Computed values

Compound & Space group & Case & Method & Calculated width of the largest electronic gap close to E$_F$ [eV] & Calculated highest occupied to lowest unoccupied eigenvalue gap [eV] \\
\hline
BaYAgS$_2$Se & Cmcm & neutral $\mathrm{v_{Se}}$, 36-atom cell & DFT-HSE06 & 1.755 & 1.755 \\